First-principles data

r2SCAN+U run on orthorhombic lanthanum molybdenum oxide (LaMoO3) (space group Pnma, orthorhombic), temperature: 300 (remark: without scattering by spins) finished: lattice thermal conductivity in its best direction at 300 K by the Boltzmann equation in r2SCAN+U = 5.37 W/(m K), mean lattice thermal conductivity with one isotope of each element at 300 K by the Boltzmann equation in r2SCAN+U = 5.28 W/(m K), lattice thermal conductivity along a at 300 K by the Boltzmann equation in r2SCAN+U = 5.30 W/(m K), lattice thermal conductivity along b at 300 K by the Boltzmann equation in r2SCAN+U = 5.01 W/(m K), lattice thermal conductivity along c at 300 K by the Boltzmann equation in r2SCAN+U = 5.37 W/(m K)
BSE on r2SCAN run on SmIO5 (space group C2/c) finished: linear dichroism of the O K edge = 5.68 Mb, depth of the O K edge's first peak under the conduction band by the Bethe-Salpeter equation = 1.6 eV
r2SCAN run on tetragonal lanthanum nickel arsenide (LaNi4As2) (space group P4_2/mnm, tetragonal) finished: volume = 14.9 Å³ per atom
HSE06 run on trigonal LaRhTeO6 (space group P-31c, trigonal) finished: calculated band gap = 4.15 eV
r2SCAN run on C14 WBe2 finished: volume = 10.4 Å³ per atom
r2SCAN+rVV10 run on orthorhombic K3Al2(PO4)3 (space group Pna2_1, orthorhombic) finished: volume = 15.1 Å³ per atom
r2SCAN+rVV10 run on MgGeP2 (space group I-42d), (110) surface finished: surface energy = 0.94 J/m²
isotropic Eliashberg theory in r2SCAN run on tetragonal Ti2Tc3 intermetallic (space group I4/mmm, tetragonal) finished: superconducting temperature by isotropic Eliashberg theory = 0.0 K
the Boltzmann equation for a metal (on r2SCAN's electron-phonon coupling, with PBEsol's spin-orbit correction) run on tetragonal hafnium silicide (Hf3Si2) (space group P4/mbm, tetragonal) finished: mean free path of electrons at 300 K in r2SCAN, with any correction for spin-orbit coupling = 4.3 nm, phonon-limited resistivity at 300 K in r2SCAN, with any correction for spin-orbit coupling = 38.07 μΩ cm, resistivity at 300 K of a square wire 8 nm wide in r2SCAN, with any correction for spin-orbit coupling = 44.2 μΩ cm, Drude lifetime of the electrons at 300 K in r2SCAN, with any correction for spin-orbit coupling = 10.8 fs, ratio of the highest to the lowest resistivity by direction = 1.35, phonon-limited resistivity at 300 K along the best direction = 31.46 μΩ cm
Meep, on r2SCAN run on trigonal Hf6O2N (space group P-31m, trigonal) finished: wire-grid extinction ratio at 248 nm = 26.6 dB, wire-grid transmittance at 248 nm = 45 %
HSE06 run on monoclinic aluminium selenide (Al2Se3) (space group Cc, monoclinic) finished: net moment = 0.00 μB per atom
the Boltzmann equation for a metal (on r2SCAN's electron-phonon coupling, with PBEsol's spin-orbit correction) run on tetragonal tantalum telluride (Ta3Te2) (space group I4/mmm, tetragonal) finished: mean free path of electrons at 300 K in r2SCAN, with any correction for spin-orbit coupling = 4.4 nm, phonon-limited resistivity at 300 K in r2SCAN, with any correction for spin-orbit coupling = 44.40 μΩ cm, resistivity at 300 K of a square wire 8 nm wide in r2SCAN, with any correction for spin-orbit coupling = 39.4 μΩ cm, Drude lifetime of the electrons at 300 K in r2SCAN, with any correction for spin-orbit coupling = 7.2 fs, ratio of the highest to the lowest resistivity by direction = 10.47, phonon-limited resistivity at 300 K along the best direction = 31.01 μΩ cm